Calculated properties

Mn₃Co₃Ga₂ (R3̄m, rhombohedral) (under biaxial strain of +2.4% in the (0001) plane, other dimensions fixed) was studied in PBE (remark: doubtful), where its mean NN distance equals 2.506 Å, its smallest first-neighbour distance of cobalt equals 2.468 Å and its maximum distance from Co to its first-shell neighbors equals 2.565 Å.
PbSrHf2O6 (Pmm2) (on the lattice of BaSrHf2O6) was studied in PBE, where its mean NN distance equals 2.173 Å and its average nearest-neighbor distance at the 12-coordinate Pb site equals 3.020 Å.
Within LDA, AlInGa₆P₂As₆ (Cm, monoclinic) (shear strain of +2.25% between the [100] and [010] directions) is found to have a mean NN distance of 2.400 Å, a smallest first-neighbour distance of aluminum of 2.389 Å and a maximum distance from Al to its first-shell neighbors of 2.451 Å.
Within PBE, SrMnF₄ (I4/mcm, tetragonal) (using the CaMnF₄ cell parameters) is found to have a mean NN distance of 2.119 Å and an average nearest-neighbor distance at the 8-coordinate Sr site of 2.415 Å.